Calculated properties

r²SCAN+rVV10 gives W4/Cu(100) (lowest-energy geometry found, no chemical reaction with the support) (remark: this method missed its lab check) a binding energy per atom against isolated adatoms (positive if bound) of 2.36 eV, an energy to detach one atom as an isolated adatom of 3.43 eV, an energy per atom relative to the bulk metal of 2.47 eV, a binding energy per atom against free atoms (positive if bound) of 5.88 eV and an energy to split into adsorbed clusters of 2 and 2 atoms of 3.38 eV. PBEsol gives an adsorbed copper cluster of 2 atoms on clean TiC(100) (lowest-energy geometry found, no chemical reaction with the support) (remark: the same calculation in r2SCAN+rVV10 missed its lab check; a cluster changed between flat and heaped in this method) a binding energy per atom against isolated adatoms (positive if bound) of 0.36 eV, an energy to detach one atom as an isolated adatom of 0.72 eV, an energy per atom relative to the bulk metal of 1.09 eV and a binding energy per atom against free atoms (positive if bound) of 2.99 eV. r²SCAN+rVV10 gives a 5-atom silver cluster supported on bare β-Mo2N(001) (lowest-energy geometry found, no chemical reaction with the support) (remark: this method missed its lab check; the slab's magnetism may be an artefact) a binding energy per atom against isolated adatoms (positive if bound) of 0.20 eV, an energy to detach one atom as an isolated adatom of 0.56 eV, an energy per atom relative to the bulk metal of 0.14 eV and a binding energy per atom against free atoms (positive if bound) of 3.03 eV. RPBE predicts that a 5-atom Al cluster on bare TiN(100) (lowest form found, unreacted with the surface) (remark: the same calculation in r2SCAN+rVV10 missed its lab check; a larger cell may hold a lower, longer shape) has a binding energy per atom against isolated adatoms (positive if bound) of 0.57 eV, an energy to detach one atom as an isolated adatom of 0.46 eV, an energy per atom relative to the bulk metal of 0.49 eV, a binding energy per atom against free atoms (positive if bound) of 2.67 eV and an energy to split into adsorbed clusters of 3 and 2 atoms of 0.72 eV. PBEsol gives Sn_3 on clean Si(100)-p(2×2) with buckled dimers (lowest-energy geometry found, no chemical reaction with the support) (remark: the same calculation in r2SCAN+rVV10 missed its lab check; may include a change of the surface itself) a binding energy per atom against isolated adatoms (positive if bound) of 0.32 eV and an energy to detach one atom as an isolated adatom of 0.53 eV. PBEsol gives a supported Rh_4 cluster on a single layer of MoSe2 (lowest-energy geometry found, no chemical reaction with the support) (remark: the same calculation in r2SCAN+rVV10 missed its lab check) a binding energy per atom against isolated adatoms (positive if bound) of 0.72 eV, an energy per atom relative to the bulk metal of 2.42 eV and a binding energy per atom against free atoms (positive if bound) of 4.26 eV. PBEsol predicts that a 5-atom In cluster on Ru(0001), with a full layer of H in fcc hollows (lowest-energy geometry found, no chemical reaction with the support) (remark: the same calculation in r2SCAN+rVV10 missed its lab check; a larger cell may hold a lower, longer shape) has a binding energy per atom against isolated adatoms (positive if bound) of 0.10 eV, an energy to detach one atom as an isolated adatom of 0.18 eV, a binding energy per atom against free atoms (positive if bound) of 2.66 eV and an energy to split into adsorbed clusters of 3 and 2 atoms of 0.20 eV. r²SCAN+rVV10 gives a 3-atom Pd cluster on bare θ-TaN(0001), ending in Ta (lowest form found, unreacted with the surface) (remark: this method missed its lab check; the program warned about an electronic state; the slab's magnetism may be an artefact) a binding energy per atom against isolated adatoms (positive if bound) of 0.04 eV, an energy to detach one atom as an isolated adatom of 0.14 eV and a binding energy per atom against free atoms (positive if bound) of 5.43 eV. RPBE gives Ni5/W(110) (lowest-energy geometry found, no chemical reaction with the support) (remark: the same calculation in r2SCAN+rVV10 missed its lab check) a binding energy per atom against isolated adatoms (positive if bound) of 0.17 eV, an energy to detach one atom as an isolated adatom of 0.23 eV, an energy per atom relative to the bulk metal of -0.35 eV, a binding energy per atom against free atoms (positive if bound) of 4.48 eV and an energy to split into adsorbed clusters of 3 and 2 atoms of 0.30 eV. r²SCAN+rVV10 gives a supported Mo_2 cluster on a single layer of MoS2 (lowest-energy geometry found, no chemical reaction with the support) (remark: this method missed its lab check; rests on an intact structure that is metastable against reacting with the surface) a binding energy per atom against isolated adatoms (positive if bound) of 0.90 eV, an energy to detach one atom as an isolated adatom of 1.81 eV, an energy per atom relative to the bulk metal of 3.93 eV and a binding energy per atom against free atoms (positive if bound) of 2.06 eV. HSE06+D3(BJ)//r²SCAN+rVV10 predicts that a 4-atom Ir cluster on bare α-MoO3(010) (lowest form found, unreacted with the surface) (remark: the same calculation in r2SCAN+rVV10 missed its lab check; rests on an intact structure that is metastable against reacting with the surface; the program warned about an electronic state) has a binding energy per atom against isolated adatoms (positive if bound) of 0.30 eV, a binding energy per atom against free atoms (positive if bound) of 4.18 eV and an energy to split into adsorbed clusters of 2 and 2 atoms of 0.82 eV. HSE06+D3(BJ)//r²SCAN+rVV10 gives a supported Bi_6 cluster on bare m-HfO2(-111) (lowest-energy geometry found, no chemical reaction with the support) (remark: the same calculation in r2SCAN+rVV10 missed its lab check) a binding energy per atom against isolated adatoms (positive if bound) of 1.31 eV, a binding energy per atom against free atoms (positive if bound) of 2.49 eV and an energy to split into adsorbed clusters of 4 and 2 atoms of 0.87 eV. r²SCAN+rVV10 gives an adsorbed silver cluster of 3 atoms on clean AlN(10-10) (lowest-energy geometry found, no chemical reaction with the support) (remark: this method missed its lab check) a binding energy per atom against isolated adatoms (positive if bound) of 0.59 eV, an energy to detach one atom as an isolated adatom of 0.58 eV, an energy per atom relative to the bulk metal of 0.91 eV and a binding energy per atom against free atoms (positive if bound) of 2.27 eV. RPBE gives Cu4/Ag(111) (lowest-energy geometry found, no chemical reaction with the support) (remark: the same calculation in r2SCAN+rVV10 missed its lab check) a binding energy per atom against isolated adatoms (positive if bound) of 0.31 eV, an energy to detach one atom as an isolated adatom of 0.57 eV, an energy per atom relative to the bulk metal of 0.78 eV, a binding energy per atom against free atoms (positive if bound) of 2.26 eV and an energy to split into adsorbed clusters of 2 and 2 atoms of 0.85 eV. r²SCAN+rVV10 gives W5/Ir(111) (lowest-energy geometry found, no chemical reaction with the support) (remark: this method missed its lab check) a binding energy per atom against isolated adatoms (positive if bound) of 0.34 eV, an energy to detach one atom as an isolated adatom of 0.76 eV, an energy per atom relative to the bulk metal of 1.35 eV, a binding energy per atom against free atoms (positive if bound) of 7.00 eV and an energy to split into adsorbed clusters of 3 and 2 atoms of 1.19 eV. PBEsol gives an adsorbed gold cluster of 3 atoms on clean GaN(10-10) (lowest-energy geometry found, no chemical reaction with the support) (remark: the same calculation in r2SCAN+rVV10 missed its lab check; the flat form isn't level) a binding energy per atom against isolated adatoms (positive if bound) of 0.69 eV, an energy to detach one atom as an isolated adatom of 0.64 eV, an energy per atom relative to the bulk metal of 0.93 eV and a binding energy per atom against free atoms (positive if bound) of 2.80 eV. PBEsol gives W6/Ta(110) (lowest-energy geometry found, no chemical reaction with the support) (remark: the same calculation in r2SCAN+rVV10 missed its lab check) a binding energy per atom against isolated adatoms (positive if bound) of 0.81 eV, an energy to detach one atom as an isolated adatom of 1.32 eV, an energy per atom relative to the bulk metal of 1.09 eV, a binding energy per atom against free atoms (positive if bound) of 8.05 eV, an energy to split into adsorbed clusters of 4 and 2 atoms of 1.51 eV and an energy to split into adsorbed clusters of 3 and 3 atoms of 1.81 eV. HSE06+D3(BJ)//r²SCAN+rVV10 predicts that the Au_2 cluster on H-terminated 4H-SiC(0001) (one H per top-layer Si atom) (energetically lowest form found, including reactive binding to the surface) (remark: the same calculation in r2SCAN+rVV10 missed its lab check; it reacts with the surface, and a lower structure may well be missing) has a binding energy per atom against isolated adatoms (positive if bound) of 1.10 eV and a binding energy per atom against free atoms (positive if bound) of 2.10 eV. PBEsol gives a 3-atom Pd cluster on bare WC(0001), ending in W (lowest form found, unreacted with the surface) (remark: the same calculation in r2SCAN+rVV10 missed its lab check) a binding energy per atom against isolated adatoms (positive if bound) of 0.10 eV, an energy to detach one atom as an isolated adatom of 0.22 eV, an energy per atom relative to the bulk metal of -0.56 eV and a binding energy per atom against free atoms (positive if bound) of 5.01 eV. r²SCAN+rVV10 gives a supported Au_2 cluster on a single layer of WSe2 (lowest-energy geometry found, no chemical reaction with the support) (remark: this method missed its lab check) a binding energy per atom against isolated adatoms (positive if bound) of 0.99 eV, an energy to detach one atom as an isolated adatom of 1.98 eV, an energy per atom relative to the bulk metal of 1.88 eV and a binding energy per atom against free atoms (positive if bound) of 1.94 eV. RPBE predicts that a 6-atom Al cluster on bare tetragonal W2N(001), of the β-Mo2N type (lowest form found, unreacted with the surface) (remark: the same calculation in r2SCAN+rVV10 missed its lab check; the surface is metastable, as it has a lower form) has a binding energy per atom against isolated adatoms (positive if bound) of -0.01 eV, an energy to detach one atom as an isolated adatom of -0.32 eV, an energy per atom relative to the bulk metal of -0.46 eV, a binding energy per atom against free atoms (positive if bound) of 3.62 eV, an energy to split into adsorbed clusters of 4 and 2 atoms of -0.05 eV and an energy to split into adsorbed clusters of 3 and 3 atoms of -0.29 eV. PBEsol gives Ta2/Mo(110) (lowest-energy geometry found, no chemical reaction with the support) (remark: the same calculation in r2SCAN+rVV10 missed its lab check) a binding energy per atom against isolated adatoms (positive if bound) of 0.32 eV, an energy to detach one atom as an isolated adatom of 0.64 eV, an energy per atom relative to the bulk metal of 0.90 eV and a binding energy per atom against free atoms (positive if bound) of 8.03 eV. r²SCAN+rVV10 gives a 6-atom Co cluster on bare MgO(100) (lowest form found, unreacted with the surface) (remark: this method missed its lab check) a binding energy per atom against isolated adatoms (positive if bound) of 1.32 eV, an energy to detach one atom as an isolated adatom of 1.77 eV, a binding energy per atom against free atoms (positive if bound) of 2.92 eV, an energy to split into adsorbed clusters of 4 and 2 atoms of 2.87 eV and an energy to split into adsorbed clusters of 3 and 3 atoms of 3.36 eV. r²SCAN+rVV10 predicts that a 6-atom Ru cluster on α-cristobalite SiO2(101) with 4.9 Si-CH3 per nm² (lowest form found, unreacted with the surface) (remark: this method missed its lab check; rests on an intact structure that is metastable against reacting with the surface) has a binding energy per atom against isolated adatoms (positive if bound) of 2.69 eV, an energy to detach one atom as an isolated adatom of 3.84 eV, an energy to split into adsorbed clusters of 4 and 2 atoms of 5.49 eV and an energy to split into adsorbed clusters of 3 and 3 atoms of 5.38 eV. r²SCAN+rVV10 gives Rh3/Ti(0001) (lowest-energy geometry found, no chemical reaction with the support) (remark: this method missed its lab check; the slab's magnetism may be an artefact) a binding energy per atom against isolated adatoms (positive if bound) of 0.21 eV, an energy to detach one atom as an isolated adatom of 0.29 eV, an energy per atom relative to the bulk metal of -0.73 eV and a binding energy per atom against free atoms (positive if bound) of 6.52 eV. PBEsol gives a 5-atom Cu cluster on single-layer hexagonal BN (lowest-energy geometry found, no chemical reaction with the support) (remark: the same calculation in r2SCAN+rVV10 missed its lab check) a binding energy per atom against isolated adatoms (positive if bound) of 1.65 eV, an energy to detach one atom as an isolated adatom of 1.98 eV, an energy per atom relative to the bulk metal of 1.95 eV, a binding energy per atom against free atoms (positive if bound) of 2.13 eV and an energy to split into adsorbed clusters of 3 and 2 atoms of 2.03 eV. r²SCAN+rVV10 gives Mo4/Pt(111) (lowest-energy geometry found, no chemical reaction with the support) (remark: this method missed its lab check; the program warned about an electronic state) a binding energy per atom against isolated adatoms (positive if bound) of 0.49 eV, an energy to detach one atom as an isolated adatom of 0.65 eV, an energy per atom relative to the bulk metal of 0.99 eV, a binding energy per atom against free atoms (positive if bound) of 5.00 eV and an energy to split into adsorbed clusters of 2 and 2 atoms of 1.39 eV. rev-vdW-DF2 gives a 6-atom aluminum cluster supported on bare β-Si3N4(0001) (lowest-energy geometry found, no chemical reaction with the support) (remark: the same calculation in r2SCAN+rVV10 missed its lab check; the surface is metastable, as it has a lower form; the flat form isn't level) a binding energy per atom against isolated adatoms (positive if bound) of -0.24 eV, an energy to detach one atom as an isolated adatom of -0.09 eV, an energy per atom relative to the bulk metal of -0.90 eV, a binding energy per atom against free atoms (positive if bound) of 4.25 eV and an energy to split into adsorbed clusters of 3 and 3 atoms of -0.89 eV. rev-vdW-DF2 predicts that a supported Ru5 cluster on the bare (10-10) facet of ZnO in the wurtzite (B4) structure (lowest-energy geometry found, no chemical reaction with the support) (remark: the same calculation in r2SCAN+rVV10 missed its lab check; rests on an intact structure that is metastable against reacting with the surface) has a binding energy per atom against isolated adatoms (positive if bound) of 2.35 eV, an energy to detach one atom as an isolated adatom of 3.41 eV and an energy to split into adsorbed clusters of 3 and 2 atoms of 3.46 eV. r²SCAN+rVV10 gives an adsorbed platinum cluster of 4 atoms on clean ZrN(100) (lowest-energy geometry found, no chemical reaction with the support) (remark: this method missed its lab check) a binding energy per atom against isolated adatoms (positive if bound) of 0.40 eV, an energy per atom relative to the bulk metal of 0.41 eV, a binding energy per atom against free atoms (positive if bound) of 5.70 eV and an energy to split into adsorbed clusters of 2 and 2 atoms of 1.10 eV. PBEsol predicts that a 5-atom Rh cluster on hydroxylated α-Al2O3(0001), with 15.3 bridging OH per nm² (lowest form found, unreacted with the surface) (remark: the same calculation in r2SCAN+rVV10 missed its lab check) has a binding energy per atom against isolated adatoms (positive if bound) of 2.33 eV, an energy to detach one atom as an isolated adatom of 3.61 eV, an energy per atom relative to the bulk metal of 2.81 eV, a binding energy per atom against free atoms (positive if bound) of 3.87 eV and an energy to split into adsorbed clusters of 3 and 2 atoms of 4.55 eV. rev-vdW-DF2 predicts that graphene with an adsorbed Sb_2 cluster (lowest-energy geometry found, no chemical reaction with the support) (remark: the same calculation in r2SCAN+rVV10 missed its lab check) has a binding energy per atom against isolated adatoms (positive if bound) of 1.64 eV, an energy to detach one atom as an isolated adatom of 3.29 eV and a binding energy per atom against free atoms (positive if bound) of 1.82 eV.